DFT results

At the ωB97M-V/SMD//B3LYP-D4 level, the first intermediate in the aqueous oxidation of the Si-H bond of SiH(NH2)2-H (a cluster model of hydrogen-rich nitride or polysilazane) by H2O2 (3 further explicit waters, etchant at 1 mol/L, multistep oxidation; at this point: adduct) shows a Si(central)–H(leaving) Wiberg index of 0.87, an intrinsic atomic orbital partial charge on the central silicon atom of 1.25 e, an IAO atomic charge on the departing H atom of -0.20 e and a Wiberg bond index of the newly formed Si–O bond of 0.36.